* YZrFe6B4 (space group #47): r²SCAN normalized volume derivative of the magnetic moment, (V/M)(dM/dV) 1.71, K 191 GPa
* La6YAl2 (space group C2/m): r²SCAN normalized volume derivative of the magnetic moment, (V/M)(dM/dV) 1.78, K 31.7 GPa